DFT results

t-phase ZrO₂ (space group P42/nmc) with 6.25 cation% Si, in-plane lattice fixed to the polar phase's (111) plane at -3% biaxial strain, most stable orientation of this phase, one Zr₃₀Si₂O₆₄ special quasirandom structure by LDA (remark: the same calculation in r2SCAN+rVV10 missed its lab check; the tetragonal cell is distorted, and is tetragonal only on average) -> energy relative to the antipolar Pbca film -90.8 meV per formula unit
t-phase ZrO₂ (space group P42/nmc) with 6.25 cation% Ge, in-plane lattice fixed to the polar phase's (111) plane at -3% biaxial strain, most stable orientation of this phase, one Zr₃₀Ge₂O₆₄ special quasirandom structure by HSE06 on r2SCAN+rVV10 geometries (remark: the same calculation in r2SCAN+rVV10 missed its lab check; the tetragonal cell is distorted, and is tetragonal only on average) -> energy relative to the antipolar Pbca film -70.8 meV per formula unit